| formula | symmetry | system | functional | remark | result |
|---|---|---|---|---|---|
| YMg$_5$Pd$_3$Zn$_3$ | Imm2, #44 | - | SOGGA | - | average volume per atom 17.1 Å^3/atom |
| Al$_4$BP$_4$Sb | R3m, #160 | at 3 GPa | SevenNet-l3i5 (machine-learned potential) | without LO-TO splitting | maximum zone-center phonon frequency (no LO-TO splitting) 519 cm⁻¹ |
| ordered Sc$_2$Se$_{2.5}$S$_{0.5}$ | Pm, #6 | - | vdW-DF2 | doubtful | m$_e$* 1.01 m_e |
| LaAu$_5$F$_8$ | I$\bar{4}$m2, #119 | constrained to the LaAg$_5$F$_8$ lattice | r²SCANh+SOC | - | computed band gap 1.31 eV |
| BaPtCuGe$_2$ | I$\bar{4}$m2, #119 | - | HSE03+SOC | - | D(E) averaged from about 0.2 eV below to about 0.2 eV above E$_F$ 0.490 states/eV per atom |
| ordered Ga$_{0.2}$Al$_{0.8}$P | R3m, #160 | - | PET-OMAD-S+D3(BJ) (machine-learned potential) | - | elastic stiffness c44 37.58 GPa; Hill-averaged Poisson ratio 0.287; empirical Vickers hardness estimate 6.509 GPa; polycrystalline longitudinal sound velocity 7.214 km s⁻¹; v$_t$ (polycrystal) 3.940 km s⁻¹; Debye temperature from elastic constants 482.9 K |
| MgBe$_4$S$_2$Se$_3$ | Imm2, #44 | - | rVV10 | - | m$_e$* 0.42 m_e |
| Pb$_3$SnSe$_2$S$_2$ | C2/m, #12 | - | r2SCAN meta-GGA | - | average volume per atom 27.5 Å^3/atom |
| LiBaAs | P6$_3$/mmc, #194 | - | r2SCAN meta-GGA | - | average volume per atom 27.3 Å^3/atom |
| SrRh$_2$B$_2$N | I4/mmm, #139 | - | DFT (PBEsol) | - | bulk modulus B$_0$ 192 GPa |
| Pb2Zn2Se3Te | Pm | - | DFT (PBEsol) | - | lowest q = 0 optical phonon frequency ν$_{opt}$ (minus sign if imaginary) 30.57 cm⁻¹ |
| Ca2LaRuO6 | P-1 | cell parameters taken from Ba2LaRuO6 | r2SCAN meta-GGA | doubtful: the cells may differ in a second way, such as a distortion that only some of them made, so their differences needn't come from the stated change | computed band gap 1.25 eV |
| BaSnBiTaO6 | Cm | - | r²SCAN+rVV10 | - | ΔE$_f$ -2.37 eV/atom |
| W$_2$RuNi | Pmm2, #25 | under uniaxial strain of +1% in the [001] direction | r2SCAN meta-GGA | doubtful: the average over energy may be far from the value at the Fermi level itself, and can even change the other way | D(E) averaged from about 0.2 eV below to about 0.2 eV above E$_F$ 0.889 states/eV per atom |
| TaAg$_2$In | P4mm, #99 | - | r2SCAN meta-GGA | - | ρ(300 K) 16.5 μΩ·cm |
| In$_3$GaPAs$_3$ | P3m1, #156 | - | MS-B86bl | - | computed band gap 0.00 eV |